Simulation summary

1. Ge2SiN4 (R3m, No. 160), +1.5% biaxial strain in the (11-20) plane: PET-OMAD-S (machine-learned potential) E(ε) − E(0) 7.628 meV atom⁻¹, average in-plane normal stress (+ tensile, − compressive) 8.621 GPa
2. Ga4Te2SeS, sheet, +1% uniaxial strain along a shortest lattice vector: DFT-PBEsol E(ε) − E(0) 0.549 meV atom⁻¹, uniaxial stress as force per unit width (positive for tension) 0.638 N/m
3. InGaAlN3 (Cc, No. 9), +1.6% uniaxial strain along [010], other dimensions held: DFT-PBE E(ε) − E(0) 2.799 meV atom⁻¹, applied uniaxial stress (σ > 0 for tension) 4.499 GPa
4. La4YLuO9 (Cm, No. 8), -0.5% biaxial strain in the (100) plane: MACE-MPA-0 (machine-learned potential) E(ε) − E(0) 0.117 meV atom⁻¹, average in-plane normal stress (+ tensile, − compressive) -0.240 GPa
5. Sr2TiRuO6 (P4/mmm), -1.2% biaxial strain in the (100) plane: DFT-PBEsol (remark: doubtful) E(ε) − E(0) 4.154 meV atom⁻¹, average in-plane normal stress (+ tensile, − compressive) -4.501 GPa
6. KLaSn2O6 (P4/mmm), +3% uniaxial strain along [001]: SevenNet-l3i5+D3(BJ) (machine-learned potential) E(ε) − E(0) 8.545 meV atom⁻¹, applied uniaxial stress (σ > 0 for tension) 6.440 GPa
7. calcium difluoride (Fm-3m, No. 225), +6.75% shear strain between [001] and [110]: DFT-PBEsol E(ε) − E(0) 6.256 meV atom⁻¹, shear stress component 2.222 GPa
8. HfNbO4 (Pmmn, No. 59), +1% biaxial strain in the (001) plane: PET-OMAD-S (machine-learned potential) E(ε) − E(0) 3.716 meV atom⁻¹, average in-plane normal stress (+ tensile, − compressive) 5.577 GPa
9. silicon(IV) selenide (Ibam, No. 72), +0.75% biaxial strain in the (100) plane: DFT (LDA) E(ε) − E(0) 0.590 meV atom⁻¹, average in-plane normal stress (+ tensile, − compressive) 0.474 GPa
10. titanium orthosilicate (F-43m, No. 216), +3.6% shear strain between [110] and [001]: DFT-PBE E(ε) − E(0) 2.904 meV atom⁻¹, shear stress component 1.246 GPa
11. AlVO4 (I-4m2), +1% biaxial strain in the (100) plane, other dimensions held: CHGNet 0.3.0 (machine-learned potential) E(ε) − E(0) 1.781 meV atom⁻¹, average in-plane normal stress (+ tensile, − compressive) 2.641 GPa
12. HfZrVN3 (P3m1), +4.5% shear strain between [11-20] and [0001]: PET-MAD-S 1.6 (machine-learned potential) E(ε) − E(0) 12.18 meV atom⁻¹, shear stress component 8.023 GPa
13. demicheleite-(Br) (bismuth thiobromide) (Pnma, No. 62), +3.6% uniaxial strain along [010], other dimensions held: PET-OMat-S+D3(BJ) (machine-learned potential) E(ε) − E(0) 6.258 meV atom⁻¹, applied uniaxial stress (σ > 0 for tension) 2.023 GPa
14. Tl4Ga4S3Se5 (P3m1, No. 156), -1% biaxial strain in the (0001) plane: PET-MAD-S 1.6+D3(BJ) (machine-learned potential) E(ε) − E(0) 1.520 meV atom⁻¹, average in-plane normal stress (+ tensile, − compressive) -0.939 GPa
15. ScTeCl, two-dimensional structure, +1.2% uniaxial strain in its plane, at right angles to a shortest lattice vector: DFT (LDA) E(ε) − E(0) 0.082 meV atom⁻¹, uniaxial stress as force per unit width (positive for tension) 0.060 N/m
16. LaSi2NbO8 (I-4m2, No. 119), +2.25% biaxial strain in the (001) plane: DFT-PBE E(ε) − E(0) 9.334 meV atom⁻¹, average in-plane normal stress (+ tensile, − compressive) 5.451 GPa
17. LiLaSb2 (P4/nmm, No. 129), -0.75% biaxial strain in the (001) plane: DFT-PBEsol E(ε) − E(0) 0.632 meV atom⁻¹, average in-plane normal stress (+ tensile, − compressive) -0.702 GPa
18. CaTaFe4 (F-43m, No. 216), +3% biaxial strain in the (001) plane, other dimensions held: MACE-MPA-0 (machine-learned potential) E(ε) − E(0) 23.56 meV atom⁻¹, average in-plane normal stress (+ tensile, − compressive) 7.913 GPa
19. K2AgVSe4 (Fddd, No. 70), -1% biaxial strain in the (001) plane: DFT-PBEsol E(ε) − E(0) 1.006 meV atom⁻¹, average in-plane normal stress (+ tensile, − compressive) -0.553 GPa
20. CdHgAsBr (R3m, No. 160), -2.4% uniaxial strain along [0001]: DFT-r2SCAN E(ε) − E(0) 2.644 meV atom⁻¹, applied uniaxial stress (σ > 0 for tension) -1.114 GPa
21. Ti3PtSi4 (Pm, No. 6), +1% biaxial strain in the (001) plane: PET-OMAD-S (machine-learned potential) E(ε) − E(0) 1.158 meV atom⁻¹, average in-plane normal stress (+ tensile, − compressive) 1.294 GPa
22. zinc-blende boron monophosphide, -1.5% uniaxial strain along [111], other dimensions held: PBE+D3 E(ε) − E(0) 3.337 meV atom⁻¹, applied uniaxial stress (σ > 0 for tension) -6.114 GPa
23. Mg2AsI (P3m1, No. 156), -2.25% biaxial strain in the (10-10) plane, other dimensions held: DFT-PBE E(ε) − E(0) 9.059 meV atom⁻¹, average in-plane normal stress (+ tensile, − compressive) -2.471 GPa
24. Cs2LuAgI6 (Fm-3m, No. 225), +0.75% shear strain between [110] and [001]: revPBE+D3(BJ) E(ε) − E(0) -0.035 meV atom⁻¹, shear stress component 0.014 GPa